First-principles data

Sn2Ge2SeS7, sheet
functional: PBEsol
energy of mixing from SnGeSe4 and SnGeS4 as such sheets: 0.633 meV/atom

ordered Sn0.5Ge0.5Se1.5S0.5, 2D sheet
functional: PBEsol
energy of mixing from SnGeSe4 and SnGeS4 as such sheets: 0.640 meV/atom